Computed values

Compound & Case & Method & Remark & net Ir atom uptake per ALD cycle at 200 °C [atoms/nm²] \\
\hline
thermal atomic layer deposition of iridium on the Ir(211) surface from IrCp(C2H4)2 followed by H$_{2}$ & doses: 10 Pa for 2 s then 100 Pa for 10 s, with 5 s purges & a mean-field microkinetic model on r2SCAN+rVV10//rev-vdW-DF2 (worse than guessing on published processes) & this model missed its lab check; every site acts as a step edge in the model; the precursor already loosens a ligand as it lands; the model has no sink for the precursor's carbon, so any that stays limits growth; no growth of Ir; that may be false, as this functional puts deposition too far uphill; a gap in growth may be false, as a full layer can jam in the model & 0.00 \\